Calculated properties

[optB88-vdW] Ti2IrGe2 (P4/mnc, tetragonal), neutral H interstitial (H_i), 40-atom cell, from the pure elements (remark: doubtful: it includes the strain energy of another functional's geometry): energy of formation = 0.14 eV
[PBEsol] GaAlNAs (Pmn21, orthorhombic): E_f = -0.55 eV/atom
[HSE06] tripotassium hydrogen diselenate (K3HSe2O8) (C2/m, monoclinic): E_f = -1.28 eV/atom
[r2SCAN+SOC] Ta2Co3Si (P63/mmc), Ga substituting for Si, 1 in 6 (remark: doubtful: it includes the strain energy of another functional's geometry): substitutional energy = 1.29 eV
[PBEsol] Hf3Ni2Si4 (C2/m, monoclinic), Ge at the Si position (Ge_Si) (3-fold site), 1 in 12: substitutional energy = 0.61 eV
[HSE06] high-pressure clinoenstatite (magnesium metasilicate), Bi at the Si position (Bi_Si), 1 in 8: theoretical largest energy gap near the Fermi level = 3.134 eV, theoretical highest occupied to lowest unoccupied eigenvalue gap = 1.562 eV, total spin magnetic moment of the cell = 1 Bohr magnetons, maximum site-projected spin moment = 0.243 Bohr magnetons [experiment: undoped MgSiO3 (enstatite, Pbca): band gap = 8.8 eV (300 K, normal-incidence specular reflectance)]
[PBEsol+D3] ordered Ga0.625Al0.375P (Pm, monoclinic): theoretical largest energy gap near the Fermi level = 1.440 eV, theoretical highest occupied to lowest unoccupied eigenvalue gap = 1.440 eV
[r²SCAN] Mg12AuIn3 (P4/mmm, tetragonal), Tl at the In position (Tl_In) (site 1 of 2), 1 in 6: substitutional energy = 0.25 eV
[r²SCAN] BaScSi (P4/nmm), (101) surface, 8.0 Å film: mean nearest-neighbour distance = 2.909 angstrom, slab thickness between the outermost nuclei = 6.949 angstrom, minimum interatomic distance = 2.645 angstrom
[TM] MgHgS2 (Pna21), (010) surface, 12.2 Å film: electron affinity (EA) = 4.15 eV
[PBEsol] HgTl2SnI4 (C2/m, monoclinic), (010)-oriented surface, 11.6 Å film: theoretical energy band gap = 1.46 eV
[HSE06] K2CdSnS4 (C2, monoclinic), (100)-oriented surface, 17.7 Å film: theoretical energy band gap = 2.89 eV [experiment: bulk K2CdSnS4 (monoclinic): band gap = 2.2 eV]